First-principles data

We ran DFT-r2SCAN on an O atom (bonded to 1 In, 1 Ga and 1 Zn; to 1 Ga and 2 Zn without the defect; 2.64 Å from the defect) at an O vacancy holding one H (charge +1; as H on metal; the missing O was bonded to 2 In and 2 Zn; nearest metals Zn at 1.7 Å, In at 2.3 Å, Zn at 2.4 Å, In at 2.8 Å and Zn at 4.3 Å) in low-density amorphous InGaZnO4 (5.24 g/cm³) (remark: not checked against measurements; a learned potential made the glass; includes a lasting rearrangement of the glass; without the cell's charged background, about 0.2 eV higher per unit of positive charge; with the core hole its sign may differ) and found that its initial-state ΔBE(O 1s) vs. the O mean in the defect-free film is -0.17 eV and its initial-state O 1s core-level binding energy shift relative to the same atom in the defect-free structure is -0.05 eV.